{"compound": "Li3NiCo2O6", "space_group": "C2/m", "method": "r2SCAN+U", "absolute difference between majority- and minority-spin VBM energies [eV]": 0.28, "conduction band edge splitting ΔEc between spin channels [eV]": 1.82}
{"compound": "Mn₂O₇Tl₂", "space_group": "Fd3̄m", "method": "r2SCAN+U", "absolute difference between majority- and minority-spin VBM energies [eV]": 0.18, "conduction band edge splitting ΔEc between spin channels [eV]": 1.19}
{"compound": "ClCrI₂", "space_group": "C2/m", "method": "r2SCAN+U+rVV10", "absolute difference between majority- and minority-spin VBM energies [eV]": 0.13, "conduction band edge splitting ΔEc between spin channels [eV]": 1.47}
{"compound": "Tl2SrMnF6", "space_group": "Pmmn", "method": "r2SCAN+U", "absolute difference between majority- and minority-spin VBM energies [eV]": 2.00, "conduction band edge splitting ΔEc between spin channels [eV]": 0.00}